First-principles data

Crystal  Case  Method  Remark  log10 of the reaction rate per free site in s⁻¹ from the gas at 1 Torr and 100 °C  log10 of the reaction rate per free site in s⁻¹ from the gas at 1 Torr and 200 °C  log10 of the reaction rate per free site in s⁻¹ from the gas at 1 Torr and 300 °C  log10 of the reaction rate per free site in s⁻¹ from the gas at 1 Torr and 400 °C
hydroxylated α-cristobalite SiO2(101) with 4.9 single silanols per nm²  reaction O-Mn(iPr-amd)* + H2S → O-Mn(SH)* + HiPr-amd (co-reactant's ligand exchange; following O-H* + Mn(iPr-amd)2 → O-Mn(iPr-amd)* + HiPr-amd; the grafted Mn is bonded to one O and one OH of the surface; iPr-amd = N,N'-diisopropylacetamidinato), surface supercell of 1.63 nm²  transition-state theory on RPBE//r²SCAN+rVV10  r2SCAN+rVV10 missed its lab check on barriers; a barrierless path may exist; a lower path may exist  -1.3  -0.6  -0.2  0.2